Calculated properties

amorphous In-Ga-Zn oxide (In:Ga:Zn = 4:2:3), O atom (bonded to 1 In and 2 Ga; 3.79 Å from the defect) at an O vacancy holding one H (charge +1; as H on metal; the missing O was bonded to 2 In and 1 Zn; nearest metals In at 2.0 Å, Zn at 2.1 Å, In at 2.1 Å, Ga at 3.5 Å and In at 3.5 Å)
functional: HSE06 on r²SCAN geometries
remark: such values missed their lab check; a learned potential made the glass
C_Q (e²qQ/h) of ¹⁷O: 3.48 MHz

amorphous multicomponent oxide with In, Ga and Zn cations in a mole ratio of 1:1:2, O atom (bonded to 1 In, 1 Ga and 2 Zn at 2.06 to 2.14 Å), defect-free, melt-quenched sample 3
functional: HSE06 on r²SCAN geometries
remark: such values missed their lab check; a learned potential made the glass
C_Q (e²qQ/h) of ¹⁷O: 1.81 MHz

amorphous InGaZnO4 (cooled at 270 K/ps), O atom (bonded to 2 In, 1 Ga and 1 Zn; 3.57 Å from the defect) at an O vacancy (charge +2; the missing O was bonded to 2 In and 1 Zn; nearest metals Zn at 2.0 Å, In at 2.5 Å, In at 2.6 Å, Zn at 2.8 Å and Zn at 3.0 Å)
functional: HSE06 on r²SCAN geometries
remark: such values missed their lab check; a learned potential made the glass; includes a lasting rearrangement of the glass
C_Q (e²qQ/h) of ¹⁷O: 3.28 MHz

amorphous In-Ga-Zn oxide (In:Ga:Zn = 4:1:1), O atom (bonded to 2 In and 2 Ga; 2.93 Å from the defect) at an O vacancy holding one H (charge -1; as H on metal; the missing O was bonded to 3 In and 1 Zn; nearest metals Ga at 1.7 Å, In at 1.7 Å, In at 2.5 Å, In at 2.9 Å and Zn at 3.2 Å)
functional: DFT (r2SCAN)
remark: such values missed their lab check; a learned potential made the glass; metals trap two of the electrons, and in HSE06 such forms are almost never as stable as charge +1
C_Q (e²qQ/h) of ¹⁷O: 3.41 MHz
EFG asymmetry parameter η: 0.67

Ga-Zn-O in the amorphous phase (Ga:Zn at. ratio 1:2), O atom (bonded to 2 Ga and 1 Zn; 2.01 Å from the defect) at interstitial H (charge +1; as a hydroxyl; nearest metals Zn at 2.3 Å, Ga at 2.4 Å, Ga at 2.8 Å, Zn at 3.0 Å and Zn at 3.1 Å)
functional: DFT (r2SCAN)
remark: such values missed their lab check; a learned potential made the glass; includes a lasting rearrangement of the glass
C_Q (e²qQ/h) of ¹⁷O: 3.82 MHz
EFG asymmetry parameter η: 0.22

amorphous In-Ga-Zn oxide (In:Ga:Zn = 10:1:1), O atom (bonded to 2 In and 1 Ga; 2.96 Å from the defect) at interstitial H (charge +1; as a hydroxyl; nearest metals In at 2.6 Å, In at 2.6 Å, Ga at 2.7 Å, In at 3.1 Å and Zn at 3.2 Å)
functional: DFT (r2SCAN)
remark: such values missed their lab check; a learned potential made the glass
C_Q (e²qQ/h) of ¹⁷O: 5.18 MHz
EFG asymmetry parameter η: 0.44

amorphous In-Ga-Zn oxide (In:Ga:Zn = 3:1:2), O atom (bonded to 2 In, 1 Ga and 1 Zn; 3.50 Å from the defect) at an O vacancy (charge 0; the missing O was bonded to 2 In and 1 Ga; nearest metals In at 1.7 Å, In at 1.9 Å, Ga at 2.3 Å, In at 3.3 Å and In at 3.7 Å)
functional: DFT (r2SCAN)
remark: such values missed their lab check; a learned potential made the glass; it may ionize in a larger cell
C_Q (e²qQ/h) of ¹⁷O: 1.31 MHz
EFG asymmetry parameter η: 0.67

In-Ga-O in the amorphous phase (In:Ga at. ratio 3:1), O atom (bonded to 3 In; 3.08 Å from the defect) at an O vacancy (charge +2; the missing O was bonded to 1 In and 2 Ga; nearest metals Ga at 2.0 Å, Ga at 2.1 Å, In at 2.2 Å, Ga at 3.2 Å and In at 3.2 Å)
functional: LAK on r²SCAN geometries
remark: such values missed their lab check; a learned potential made the glass
C_Q (e²qQ/h) of ¹⁷O: 3.56 MHz